First-principles data

With HSE06 with charged-cell correction, we obtain for aluminum-doped 4H-SiC with a doping concentration of 10^20.5 cm⁻³, annealed at 1200 °C after growth at 2200 °C, an anion share of 1 and a hydrogen pressure of 10^−1 bar (remark: hydrogen from H2 or its compound with the anion, whichever gives it the lower chemical potential) an acceptor depth of 0.213 eV.
Calculations on cubic rubidium lead uranium oxide Rb₄PbU₃O₁₂ in Im-3m, No. 229 with HSE yield a calculated band gap of 3.48 eV.
With HSE, we obtain for rhombohedral sodium lutetium oxide NaLuO₂ in R-3m, No. 166 a calculated smallest direct gap of 5.59 eV.
Calculations on the (100) surface plane of double perovskite strontium aluminum tantalate (against: InP) with r²SCAN yield an ionization potential (same functional as the slab calculation) of 5.24 eV and a χ (same functional as the slab calculation) of 1.05 eV.
With r²SCAN+rVV10, we obtain for monoclinic zirconium tantalum silicide ZrTa₄Si₄ in P2₁, No. 4 (nonmagnetic calculation) a volume of 15.9 Å³/atom.
With r²SCAN+rVV10, we obtain for the (110) surface plane of zinc-blende gallium antimonide an IP of 4.68 eV. Experimentally, it has an ionisation energy of 4.76 eV (single crystal, (110) face, photoelectric threshold).
Calculations on the (010) surface plane of orthorhombic magnesium copper antimonide Mg₅Cu₃Sb₅ in Imm2, No. 44 with r²SCAN yield a vacuum work function of 4.53 eV.
Calculations on tetragonal cesium rubidium sodium oxide CsRbNa₄O₃ in I4mm, No. 107 with r²SCAN yield a magnetization M of 0.00 μ_B/atom.
With r²SCAN, we obtain for HoPtAs in P63/mmc a density of 12.14 g cm⁻³, a formation energy ΔEcp relative to the most competing phases of -4 meV per atom and a density of states at the Fermi level of 0.22 per eV per atom.
Calculations on C in GaN with VASP (PBE+U) yield a trap energy ET − EV of 0.8810 eV, a hole capture barrier ΔEb of 0.205 eV, a log10 of the capture coefficient for holes of -6.81 cm³/s and a radiative electron capture rate constant of 0.485 10⁻¹³ cm³/s.
With r²SCAN, we obtain for tetragonal LiAlSi₂N₄ in I-42m, No. 121 a ΔHf of -1.31 eV/atom.
Calculations on rhombohedral yttrium oxybromide in R-3m, No. 166 with r²SCAN yield a calculated band gap of 4.11 eV.
With r²SCAN, we obtain for orthorhombic WOsSiB in Cmcm, No. 63 a density of 14.42 g cm⁻³, a formation energy ΔEcp relative to the most competing phases of 162 meV per atom, a cohesive energy Ec of 6.95 eV/atom and a density of states at the Fermi level of 0.39 per eV per atom.
Calculations on Ba(OH)2 in C2 with r²SCAN+rVV10 yield a ΔHf of -1.94 eV/atom. Experiment gives Ba(OH)2 (phase not stated) a formation enthalpy of -944.7 kJ/mol, or -1.958 eV/atom (298 K).
With r²SCAN, we obtain for the (211) surface of NaF in Pm-3m an IP of 6.56 eV.
With our DFT code (PBEsol), we obtain for Si: silicon with 1 B and 2 P added, and 2 Si removed, in charge state +1, structure 997fb9 an energy difference ΔE with respect to the starting configuration of 0.62 eV.